Simulation summary

O vacancy near the interface of HfO2/SiO2 on Si(001) (model 2), second SiO2/HfO2 interface (3), 1.6 Å into the amorphous SiO2, mixed site with 1 Hf and 2 Si bonds
functional: DFT-HSE06
remark: one site in one model; one charge is only metastable; this method missed its lab check; includes rebonding
ε_vert(+1→0) − E_V(Si): 1.36 eV
Franck-Condon relaxation energy in charge state 0 after the vertical transition from +1: 3.12 eV
mass-weighted atomic displacement on charge capture or emission, ΔQ (+1/0): 8.9 amu^½ Å

a Si vacancy near the interface of HfO2 on Si(001), 1.6 Å into the Si from interface 2, the lower (001) face of Si against HfO2, at a site bonded to 4 Si
functional: DFT-HSE06
remark: one site in one model; includes a wider rearrangement of the stack; a charge may be bound only by the small cell; this method missed its lab check; includes rebonding
ε_vert(-2→-1) − E_V(Si): 0.62 eV
Franck-Condon relaxation energy in charge state -1 after the vertical transition from -2: 0.40 eV
mass-weighted atomic displacement on charge capture or emission, ΔQ (-1/-2): 3.7 amu^½ Å

V_Si near the Si2N2O/Si(001) interface, 5.0 Å into the Si from interface 2, at a site bonded to 4 Si
functional: DFT-HSE06
remark: one site in one model; one charge is only metastable; a nearby site is lower; a lower state of another sort isn't counted; the carrier is trapped on other atoms nearby; this method missed its lab check; includes rebonding
ε_vert(-1→-2) − E_V(Si): 1.42 eV
Franck-Condon relaxation energy in charge state -2 after the vertical transition from -1: 0.04 eV
ε_vert(-2→-1) − E_V(Si): 0.79 eV
Franck-Condon relaxation energy in charge state -1 after the vertical transition from -2: 0.59 eV
mass-weighted atomic displacement on charge capture or emission, ΔQ (-1/-2): 10.2 amu^½ Å